DFT results

r2SCAN+rVV10 gives a free-standing (110) film of 8 cation layers cut from monoclinic (P21/c) Hf0.5Zr0.5O2 (Hf and Zr in alternate planes, with 1 HCl taken up on each face per 38 Å² cell) (remark: not checked against measurements; sensitive to the arrangement of H) an eff. coordination no., cation layer 1 from the higher-vacuum-level side of 5.9, an eff. coordination no., cation layer 2 from the higher-vacuum-level side of 6.7, an eff. coordination no., cation layer 3 from the higher-vacuum-level side of 6.7, an eff. coordination no., cation layer 4 from the higher-vacuum-level side of 6.7, an eff. coordination no., cation layer 5 from the higher-vacuum-level side of 6.7 and an eff. coordination no., cation layer 6 from the higher-vacuum-level side of 6.7.